Calculated properties

rev-vdW-DF2 run on MoH2Cp2 adsorbed on Mo(110) precovered with 11.4 O per nm², slab area 1.75 × 10⁻¹⁴ cm² per cell (remark: the layer has a lower arrangement that the search missed) finished: net charge of the adsorbed species by Bader analysis = -0.68 e, change in surface work function after adsorption = -1.01 eV, highest adsorbate normal-mode frequency (harmonic approximation) = 3208 cm⁻¹
RPBE//rev-vdW-DF2 run on adlayer of iPr-dad on Ni/Si-terminated NiSi(111), 1.54 nm² cell, iPr-dad: 1,4-diisopropyl-1,4-diazabutadiene (remark: not checked against measurements) finished: average E_ads at 0.6 adsorbates/nm², negative for exothermic adsorption = -1.15 eV, average E_ads at 1.3 adsorbates/nm², negative for exothermic adsorption = -0.93 eV, average E_ads at 1.9 adsorbates/nm², negative for exothermic adsorption = -0.28 eV, average E_ads at 2.6 adsorbates/nm², negative for exothermic adsorption = 0.63 eV
r²SCAN+rVV10 run on otherwise clean (2×1)-Si(001) with a lone C atom right below the active site, reaction Cl* + H* → HCl(g) (recombinative desorption) at neighbouring atoms of two dimers in one row (Si-Cl and Si-H), slab model with a 2.36 nm² lateral cell (remark: a bare dimer is flat rather than buckled in some state) finished: ΔZPE‡ = -0.10 eV
r2SCAN run on O vacancy near the Al2O3/cation-terminated In0.5Ga0.5As(001) interface, 0.0 Å into the amorphous Al2O3 from interface 2, the lower cation-terminated (001) face of In0.5Ga0.5As against Al2O3, at a site bonded to 1 Al + 1 Ga + 1 In (remark: one site in one model; one charge is only metastable; not converged with the cell's size; a lower structure may be missing; the same calculation in HSE06 missed its lab check) finished: Fermi level position above the In0.5Ga0.5As VBM where the stable charge state changes between +2 and 0 = 0.75 eV
r²SCAN+rVV10 run on hydroxylated m-HfO2(-111), OH_t = 2.3 nm⁻² and OH_br = 2.3 nm⁻² (t = terminal, br = bridging), reaction O-Hf(NMe2)3* + H2O → O-Hf(NMe2)2(OH)* + HNMe2 (co-reactant's ligand exchange; following O-H* + Hf(NMe2)4 → O-Hf(NMe2)3* + HNMe2; the grafted Hf is bonded to two O of the surface), slab model with a 1.31 nm² lateral cell finished: ZPE correction to the activation barrier, relative to the adsorbed state = -0.10 eV, ZPE correction to the transition state energy, referenced to the separated reactants = 0.03 eV, zero-point correction to E_ads before reaction = 0.12 eV, ZPE contribution to the overall reaction energy, with reactants and products both at infinite separation = 0.10 eV
rev-vdW-DF2//r²SCAN+rVV10 run on a-Si3N4 with 4.3 NH2/nm² and 4.3 NH/nm², reaction N-H* + Hf(OtBu)4 → N-Hf(OtBu)3* + tBuOH (Hf(OtBu)4 = tetrakis(tert-butoxo)hafnium), 2.33 nm² of surface per supercell (remark: not checked against measurements; its edge-sharing tetrahedra may be unusually reactive; one patch of a glass that a learned potential made; the slab has a lower form) finished: reaction energy with the products still adsorbed, referenced to the separated reactants = -0.96 eV, ΔE, separated reactants → separated products = -0.39 eV, gaseous product desorption energy = 0.57 eV
rev-vdW-DF2//r²SCAN+rVV10 run on HBr/Si(111):Cl, with each top-layer Si bonded to a single Cl, molecular adsorption, coverage 0.87 nm⁻² (remark: not checked against measurements) finished: E_ads (negative for stable adsorption) = -0.14 eV
r2SCAN run on Cu (space group Fm-3m), free-standing 1.68 nm diameter [100] nanowire, 69 atoms per repeat, 300 K, current along the wire, by projection on atomic spheres (remark: the k-mesh may miscount a channel) finished: fraction of the ballistic conductance carried by undercoordinated atoms = 44.0 %